Compound, Method, Remark, Result
"two H at a single O vacancy site in amorphous In Ga Zn oxide with In, Ga and Zn in the atomic ratio 1:1:4", DFT-HSE06, a learned potential made the glass; not checked against measurements, "standard deviation over sites of the reaction energy per H for filling the vacancy from H2 gas, charge state 0 empty and 0 filled, Fermi level at the CBM 0.21 eV; standard deviation over sites of the reaction energy per H for filling the vacancy from H2 gas, charge state +2 empty and 0 filled, Fermi level at the CBM 0.19 eV"
H at an O vacancy site in amorphous In Zn oxide with In and Zn in the atomic ratio 1:1, DFT-r2SCAN, a learned potential made the glass; not checked against measurements, "standard deviation over sites of the reaction energy per H for filling the vacancy from H2 gas, charge state 0 empty and +1 filled, Fermi level at the CBM 0.28 eV; standard deviation over sites of the reaction energy per H for filling the vacancy from H2 gas, charge state +2 empty and +1 filled, Fermi level at the CBM 0.36 eV"